Calculated properties

orthorhombic hafnium(IV) oxide (HfO2) (Pca21), tungsten-on-hafnium substitution (W_Hf), spin-polarized, total moment 0 μB at charge state -4 and 1 μB at charge state -5 / HSE06 (remark: one charge is never the lowest (negative U); an unsure charge correction; such energies were too low in their lab check) / vertical optical ionization energy, electron to the conduction band, initial charge state -5: 1.22 eV / vertical photoluminescence energy for hole capture at charge -5: 4.87 eV
hexagonal pentatitanium trisilicide (Ti5Si3) (P63/mcm), osmium-on-silicon substitution (Os_Si), chemical-potential range limited by precipitation of the pure elements or by vacancies forming spontaneously, without other compounds as competing phases / RPBE on r²SCAN geometries (remark: not checked against measurements) / defect formation energy of dissolved Os, Ti-rich chemical potentials, bulk Os reference: -0.29 eV / defect formation energy of dissolved Os, Si-rich chemical potentials, bulk Os reference: 1.72 eV
gas-phase dissociative electron attachment e⁻ + Zr(vinyl)(NMe2)3 → Zr(NMe2)3 + C2H3⁻ / B2GP-PLYP-D3(BJ)//ωB97X-D3(BJ) (remark: not checked against measurements) / 0 K thermochemical limit for the reaction: 3.04 eV
N-covered Ag(111) at a coverage of 10.4 N atoms/nm², starting from the clean surface, A = 0.86 nm² per surface cell / RPBE//r²SCAN+rVV10 (remark: a rebuilt layer, which a real surface needn't reach; r2SCAN+rVV10 missed its lab check on level shifts) / work function: 5.66 eV / work function change relative to the unmodified surface: 1.40 eV
orthorhombic AlCu3 (Pmmn), free-standing wire, 0.47 nm across and running along [100],, 6 atoms per axial period (Al2Cu4), setting with b longer than a / PBEsol on rescaled r²SCAN geometries / DOS at EF: 0.535 states/(eV atom)
cubic Al8SbAs7 (F-43m), cobalt at an interstitial site (Co_i), ordered alloy / DD-RSH-CAM (remark: this charge state isn't settled) / nearest-neighbour Co–Al distance, charge state +1: 2.57 Å
BAs (F-43m) with a substitutional carbon concentration of 2.3×10²¹ cm⁻³ (6.25% of the arsenic sublattice), periodic dopants in the neutral charge state, lattice vectors of the r2SCAN-relaxed undoped host, spin-orbit effects omitted / HSE06 on r²SCAN geometries (remark: not checked against measurements) / valence-band shift ΔEv relative to the undoped crystal, aligned at the host cores: 0.208 eV / Bloch character retained by the valence band edge: 96 % / C-projected weight of the valence-band edge: 3.5 % / ΔE_CBM (doped minus undoped, host cores aligned): 0.138 eV / band-unfolding weight of the CBM state: 98 % / proportion of the CBM wavefunction residing on C: 0.5 %
alpha-aluminum(III) oxide (R-3c), nitrogen-on-oxygen substitution paired with a zinc-on-aluminum substitution (N_O–Zn_Al), charge -1, spin 1/2, about C1 symmetry, nucleus: Al with 5 O at 1.89 to 1.95 Å and 1 N at 1.94 Å, 1.94 Å from the atom with the most spin / DD-PBE0 on HSE06 geometries / quadrupole coupling constant CQ(²⁷Al): -5.42 MHz / atomic spin population (Voronoi partitioning): -0.001 electrons